Simulation summary

wurtzite AlN:Sc with 16.7% cation substitution and Sc columns running along the c axis (stress-free, Al40Sc8N48 cell) was studied in HSE06 on r²SCAN+rVV10 geometries (remark: this method missed its lab check), where its calculated bandgap energy (counting any defect levels) equals 4.9 eV.

Within HSE06 on r²SCAN+rVV10 geometries, polar o-HfO₂ with 12.5% of the cations replaced by Nd and 3.12% of the O sites left vacant as compensation (stress-free, one quasi-random Hf28Nd4O62 cell, lowest unconstrained path found for polarization reversal in 32 formula units) (remark: the polar phase is strongly distorted; 4f levels left out) is found to have a calculated bandgap energy (at the transition state) of 5.3 eV.

planar-constrained hexagonal h-AlN with 12.5% of the cations replaced by Sc (stress-free, one quasi-random Al42Sc6N48 cell) was studied in HSE06 on r²SCAN+rVV10 geometries (remark: this method missed its lab check), where its calculated bandgap energy (counting any defect levels) equals 3.9 eV.

tetragonal (P42/nmc) HfO2 with Gd on 12.5% of the cation sites and compensating vacancies on 3.12% of the O sites (clamped to the polar phase's (111) plane at -2% biaxial strain, in its own lowest orientation, one quasi-random Hf28Gd4O62 cell) was studied in HSE06 on r²SCAN+rVV10 geometries (remark: not checked against measurements; the tetragonal cell is distorted, and is tetragonal only on average; 4f levels left out), where its calculated bandgap energy (counting any defect levels) equals 6.0 eV.

Within HSE06 on r²SCAN+rVV10 geometries, monoclinic Hf₀.₅Zr₀.₅O₂, space group P21/c, doped with strontium (6.25% of cation sites) and containing 3.12% compensating oxygen vacancies (clamped to the polar phase's (001) plane at 0% biaxial strain, in its own lowest orientation, one quasi-random Hf15Zr15Sr2O62 cell) (remark: not checked against measurements) is found to have a calculated bandgap energy (counting any defect levels) of 5.3 eV.

monoclinic (P21/c) HfO2 with Y on 12.5% of the cation sites and compensating vacancies on 3.12% of the O sites, with the dopants clustered on neighbouring sites (stress-free, Hf28Y4O62 cell) was studied in HSE06 (remark: not checked against measurements), where its calculated bandgap energy (counting any defect levels) equals 5.3 eV.

zinc blende Al0.67Sc0.33N with Mg on 4.17% of the cation sites and O on 4.17% of the anion sites (stress-free, one quasi-random Al30Sc16Mg2N46O2 cell) was studied in r²SCAN+rVV10 (remark: the same calculation in HSE06 missed its lab check), where its calculated bandgap energy (counting any defect levels) equals 3.1 eV.

Within HSE06 on r²SCAN+rVV10 geometries, polar o-Hf₀.₅Zr₀.₅O₂ with 3.12% of the cations replaced by Ba and 1.56% of the O sites left vacant as compensation ((111) film at -3% biaxial strain, one quasi-random Zr16Hf15BaO63 cell) (remark: not checked against measurements) is found to have a calculated bandgap energy (counting any defect levels) of 5.4 eV.

Within HSE06 on r²SCAN+rVV10 geometries, tetragonal (P42/nmc) HfO2 with Sn on 3.12% of the cation sites and uncompensated vacancies on 3.12% of the O sites (stress-free, one quasi-random Hf31SnO62 cell) (remark: not checked against measurements) is found to have a calculated bandgap energy (counting any defect levels) of 2.6 eV.

wurtzite-structure ZnO ((0001) film at -2% biaxial strain) was studied in LDA (remark: the same calculation in HSE06 missed its lab check), where its calculated bandgap energy equals 0.8 eV.

Within HSE06, tetragonal (P42/nmc) HfO2 with Cd on 6.25% of the cation sites and compensating vacancies on 3.12% of the O sites (stress-free, one quasi-random Hf30Cd2O62 cell) (remark: not checked against measurements; the tetragonal cell is distorted, and is tetragonal only on average) is found to have a calculated bandgap energy (counting any defect levels) of 5.2 eV.

anatase-type TiO₂ containing 1 oxygen vacancy and 2 Ti-site Y for every 24 formula units (lowest arrangement found, stress-free, space group Pm) was studied in HSE06 on r²SCAN+rVV10 geometries (remark: not checked against measurements), where its calculated bandgap energy equals 3.7 eV.

Within HSE06 on r²SCAN+rVV10 geometries, zinc blende GaN with In on 25% of the cation sites (stress-free, one quasi-random Ga36In12N48 cell) (remark: this method missed its lab check) is found to have a calculated bandgap energy (counting any defect levels) of 2.2 eV.

Within HSE06 on r²SCAN+rVV10 geometries, polar o-HfO₂ with 3.12% of the cations replaced by Mn and 1.56% of the O sites left vacant as compensation (stress-free, one quasi-random Hf31MnO63 cell, uniform polarization reversal through the tetragonal structure) is found to have a calculated bandgap energy (at the transition state) of 4.2 eV.

Sc:Hf₀.₅Zr₀.₅O₂ in the antipolar Pbca phase, 6.25 cation% Sc, with compensating V_O on 1.56% of O sites (clamped to the polar phase's (001) plane at 0% biaxial strain, in its own lowest orientation, one quasi-random Hf15Zr15Sc2O63 cell) was studied in HSE06 on r²SCAN+rVV10 geometries (remark: not checked against measurements), where its calculated bandgap energy (counting any defect levels) equals 5.1 eV.

Within LDA, monoclinic HfO₂, space group P21/c, doped with praseodymium (12.5% of cation sites) and containing 3.12% compensating oxygen vacancies (stress-free, one quasi-random Hf28Pr4O62 cell) (remark: not checked against measurements; 4f levels left out) is found to have a calculated bandgap energy (counting any defect levels) of 3.7 eV.

Within HSE06 on r²SCAN+rVV10 geometries, wz-AlN with a cation-site In concentration of 8.33% (stress-free, one quasi-random Al44In4N48 cell, uniform polarization reversal through the layered hexagonal structure) is found to have a calculated bandgap energy (at the transition state) of 4.0 eV.

2L BN (parallel, Ab/Bc) (under a vertical pressure of 4 GPa, sites lettered from the bottom, anions in capitals) was studied in optB86b-vdW (remark: not checked against measurements), where its calculated bandgap energy equals 4.4 eV.

Within LDA, B1 MgO with 4 substitutional Be on the Mg sublattice per 16-formula-unit supercell (one quasi-random cell, stress-free, space group P1) (remark: not checked against measurements) is found to have a calculated bandgap energy of 4.8 eV.

defect-pyrochlore-structured SrZrO₃ (stress-free, space group I4122) was studied in HSE06 on r²SCAN+rVV10 geometries (remark: not checked against measurements; the defect-pyrochlore cell's phonons weren't tested), where its calculated bandgap energy equals 2.3 eV.

Within HSE06 on r²SCAN+rVV10 geometries, polar o-ZrO₂ with 3.12% of the cations replaced by Sr and 1.56% of the O sites left vacant as compensation ((001) film at -3% biaxial strain, one quasi-random Zr31SrO63 cell, uniform polarization reversal with the polar and spacer layers swapping roles) is found to have a calculated bandgap energy (at the transition state) of 5.2 eV.

Within HSE06 on r²SCAN+rVV10 geometries, rutile TiO₂ with 2 Al_Ti and 1 V_O per 8-f.u. cell (lowest arrangement found, (110) film at -1% biaxial strain, space group Cm) (remark: not checked against measurements) is found to have a calculated bandgap energy of 3.8 eV.

Within HSE06 on r²SCAN+rVV10 geometries, wz-Al₀.₇₅Sc₀.₂₅N with a cation-site Y concentration of 16.7% ((0001) film at +3% biaxial strain, one quasi-random Al28Sc12Y8N48 cell) (remark: this method missed its lab check) is found to have a calculated bandgap energy (counting any defect levels) of 3.6 eV.

a superlattice of alternating (110) layers of perovskite SrTiO₃ and BaTiO₃ (1 and 3 cation planes in turn, stress-free, space group Pm) was studied in GGA-PBEsol (remark: not checked against measurements), where its calculated bandgap energy equals 2.2 eV.

tetragonal (P42/nmc) Hf0.5Zr0.5O2 with Al on 12.5% of the cation sites, Si on 6.25% of the cation sites and compensating vacancies on 3.12% of the O sites (stress-free, one quasi-random Hf13Zr13Al4Si2O62 cell) was studied in r²SCAN (remark: not checked against measurements; the tetragonal cell is distorted, and is tetragonal only on average), where its calculated bandgap energy (counting any defect levels) equals 4.5 eV.

rutile TiO₂ with 2 Y_Ti and 1 V_O per 8-f.u. cell (lowest arrangement found, (101) film clamped to the lattice of IrO2, space group P1) was studied in DD-PBE0 on r²SCAN+rVV10 geometries (remark: not checked against measurements; the rutile cell is partly reconstructed), where its calculated bandgap energy equals 4.2 eV.

Within HSE06 on r²SCAN+rVV10 geometries, a rutile (001) TiO₂/GeO₂ SL (1 and 1 cation planes in turn, stress-free, space group Cmmm) (remark: not checked against measurements) is found to have a calculated bandgap energy of 2.9 eV.

layered hexagonal (held flat) GaN with Ca on 12.5% of the cation sites and compensating vacancies on 4.17% of the N sites (stress-free, one quasi-random Ga42Ca6N46 cell) was studied in LDA (remark: the same calculation in HSE06 missed its lab check), where its calculated bandgap energy (counting any defect levels) equals 0.2 eV.

Within r²SCAN+rVV10, a 180° domain wall of (010) orientation in Hf₀.₅Zr₀.₅O₂ in its polar orthorhombic Pca2_1 structure (with the tetragonal pattern kept and the polar layers in register, cations ordered in planes that alternate along c, at -1% biaxial strain across the polar axis) (remark: not checked against measurements) is found to have a calculated bandgap energy (of a single domain, on the supercell's k-mesh) of 4.5 eV, a calculated bandgap energy (with the walls, on the supercell's k-mesh) of 4.4 eV, an upward shift of the valence band top from its single-domain position of 0.10 eV and a conduction band minimum relative to that of a single domain of 0.02 eV.

wz-GaN with a cation-site Gd concentration of 16.7% ((0001) film at +3% biaxial strain, one quasi-random Ga40Gd8N48 cell) was studied in LDA (remark: the same calculation in HSE06 missed its lab check; 4f levels left out), where its calculated bandgap energy (counting any defect levels) equals 1.6 eV.

Within HSE06, aluminum- and cerium-doped Pca2_1 HfO₂ with the two dopants on 6.25% and 3.12% of the cation sites respectively and 1.56% of the O sites vacant for charge compensation (stress-free, one quasi-random Hf29Al2CeO63 cell) (remark: not checked against measurements) is found to have a calculated bandgap energy (counting any defect levels) of 3.7 eV.

Within DD-PBE0 on r²SCAN+rVV10 geometries, Te-substituted anatase TiO₂ (1 Te on Ti sites per 8 formula units) (stress-free, space group Cm) (remark: not checked against measurements) is found to have a calculated bandgap energy of 2.0 eV.